First-principles data

PBEsol gives MnSnSe3 (R3, No. 146) a magnetic moment per atom of 0.69 μB/atom. vdW-DF-cx gives LaLiOS (P4/nmm, No. 129) an atomic volume of 17.4 Å³ per atom. r2SCAN predicts that NiAs-type PtSn (P63/mmc, No. 194) (-1% axial strain in the [0001] direction) has an average transverse strain of 0.281 %. PBE predicts that polar orthorhombic zirconia (-0.8% axial strain in the [001] direction) has a directional harmonic mean hole mass ⟨1/m_h*⟩⁻¹ of 1.915 m0, a strain energy per atom of 0.782 meV/atom and a longitudinal stress in uniaxial tension (+) or compression (−) of -2.485 GPa. PET-OMAD-S (machine-learned potential) predicts that Sn4GeSi7 (Pm) (-1% biaxial strain in the (001) plane) has an atomic volume of 24.1 Å³ per atom. PBE+D3(BJ) gives BiSbTe2 (P3m1, No. 156) a unit cell dimension a of 4.360 Å, a lattice parameter c of 23.59 Å, a volumetric mass density of 7.519 g/cm³, a mean nearest-neighbour (NN) spacing of 3.060 Å, a minimum distance from Te to its nearest neighbors of 3.013 Å and a maximum first-shell Te–neighbour separation r_max of 3.393 Å. mBJ gives CdZrO3 (R3c) (+1% biaxial strain in the (10-10) plane) a calculated E_gap of 4.58 eV. LDA gives Ge5SiN8 (R-3m, No. 166) (+1.5% (11-20) biaxial strain) a calculated E_gap of 1.72 eV. PBE gives a freestanding sheet of WMoS4 (+1% in-plane biaxial strain) a calculated E_g (direct) of 1.611 eV. LDA gives Al2AsSb (R3m, No. 160) (+1% biaxial (0001) strain at constant perpendicular cell length) a calculated E_g (direct) of 0.334 eV. PBE predicts that wurtzite beryllium selenide has a calculated E_gap of 3.31 eV. In the lab, BeSe (adamantine, F-43m) shows a band gap of 4.3 eV (300 K). PBEsol gives B2AlSb3 (I-4m2, No. 119) an atomic volume of 21.4 Å³ per atom.